Calculated properties

* thermal ALD of Rh on Rh(211) from [RhCl(PF3)2]2, then NH3, doses: 10 Pa for 2 s then 100 Pa for 10 s, with 5 s purges: a mean-field microkinetic model on RPBE//rev-vdW-DF2 (worse than guessing on published processes) (remark: this model missed its lab check; every site acts as a step edge in the model; unlimited, CVD-like growth from an endless supply of gas) net Rh growth per cycle (400 °C) 25 atoms/nm²